Computed values

Compound; Symmetry; Case; Functional; Result
3C-SiC; #216; C(Si)–O(C), 3C polytype, charge +1, spin 1/2, about C3v symmetry, nucleus: C with 1 C at 1.56 Å and 3 Si at 1.92 to 1.94 Å, 1.56 Å from the atom with the most spin, mean of 3 alike; PBEsol on HSE06 geometries; "¹³C isotropic hyperfine parameter a_iso -4.78 MHz; ¹³C anisotropic hyperfine parameter b (A∥ = a + 2b) 1.50 MHz; Voronoi spin population of the atom 0.020 electrons"
C; Fd-3m; Ge on C's site next to a vacancy of C, charge +1, spin 1/2, about C2h symmetry, nucleus: C with 3 C at 1.51 to 1.53 Å and 1 Ge at 2.02 Å, with the most spin, mean of 2 alike; HSE06 hybrid DFT; "¹³C isotropic hyperfine parameter a_iso 85.4 MHz; ¹³C anisotropic hyperfine parameter b (A∥ = a + 2b) 26.7 MHz; Voronoi spin population of the atom 0.229 electrons; atomic s spin population ρs (PAW sphere) 0.016 electrons; atomic p spin population ρp (PAW sphere) 0.146 electrons"